Calculated properties

| formula | system | theory | remark | average Mg polar off-centering along a [angstrom] | average polar shift of Mg in the b direction [angstrom] | mean Mg polar displacement along the c axis [angstrom] | ionic polarisation using formal charges [μC/cm2] |
|---|---|---|---|---|---|---|---|
| rock-salt MgO with 2 B on Mg sites and 1 Mg vacancy in a 16-formula-unit supercell | lowest arrangement found, stress-free, space group Fmm2, pseudocubic axes a ≤ b ≤ c | PBEsol | not checked against measurements; includes local shifts around the defects | 0.000 | 0.000 | 0.117 | 32.5 |